formula  space group  case  theory  result
ordered Cd₀.₅Zn₀.₅S  Cm  -  Stillinger-Weber (force field)  volume 22.2 Å³/atom
Be6NiZn  R-3m  Fe substituting for Be (next to 10 Be, 1 Ni and 3 Zn), 1 in 24  DFT-r2SCAN  lattice constant a 3.698 Å; lattice constant c 18.27 Å; mean distance from the doped site to its 14 nearest neighbours 2.454 Å; change in volume per atom 1.629 %
Cs₂NbI₆  Fm3̄m  -  WC  formation energy -1.32 eV/atom
CaAg₂Ge₂  I4/mmm  neutral germanium antisite on the silver site (GeAg), 25-atom cell, μi = μi(pure element)  DFT-r2SCAN  formation energy 0.36 eV